{"compound": "cubic CaHfF6", "method": "r2SCAN meta-GGA", "G-modulus [GPa]": 24.7, "E-modulus [GPa]": 65.5, "ν": 0.32, "mass density [g/cm^3]": 3.59, "bulk modulus of elasticity [GPa]": 62.1, "A_U": 8.2}
{"compound": "copper zinc telluride Cu3ZnTe4", "space_group": "P-43m, #215", "method": "r2SCAN meta-GGA", "d_NN(Cu–Te) [Å]": 2.57, "d_NN(Zn–Te) [Å]": 2.70}